- Zr3Al (Pm-3m), interstitial O next to a vacancy of Al: RPBE (remark: not checked against measurements) defect formation energy relative to the lowest-energy O site at the Zr-rich limit where a native defect becomes spontaneous 1.37 eV, defect formation energy relative to the lowest-energy O site at the Al-rich limit where a native defect becomes spontaneous 2.55 eV, relative formation energy of O (most stable site = 0) at chemical potentials midway between the two limits 1.96 eV